1. MgBa4S5 in #166, keeping the Ba4MgSe5 lattice: r2SCAN average nearest-neighbor distance 3.186 Å, mean distance between the sulfur site and the 6 closest atoms 3.216 Å
2. Al4Cu in #187: PBEsol mean atomic volume 15.1 Å³/atom
3. Ti3TeO5 in P31m: DD-PBE0 computed E_g (direct) 2.738 eV
4. ordered Mg0.4Zn0.6S0.8Se0.2 in #119: r2SCAN mean atomic volume 21.4 Å³/atom
5. IrNaTe2 in #164: HISS computed electronic band gap 1.56 eV
6. ordered ScTa0.5Nb0.5O4 in #2: HSE06 computed electronic band gap 3.85 eV
7. SrGeAs2O8 in #12: CHGNet 0.3.0 (machine-learned potential) mean atomic volume 13.8 Å³/atom
8. Cu2LuLaO2Se2 in #99: PBEsol (remark: doubtful) ε_s 21.2
9. AlTa2 in #194: HSEsol+SOC DOS near E_F (about ±0.2 eV) 0.460 states/eV per atom
10. barium thioaluminate in #97: revTPSS (remark: doubtful) hole effective mass (harmonic mean over directions) 1.796 mₑ
11. Heusler SnRu2Zr: HISS (remark: without LO-TO splitting) ω_max(Γ) 235 1/cm
12. ordered Cd0.75Zn0.25Se in #215: AM05 ΔE_f -0.60 eV atom⁻¹